First-principles data

Within PET-OMat-S (machine-learned potential), RuCo2Si6 [I4/mmm, #139] is found to have a bulk elastic modulus of 158 GPa.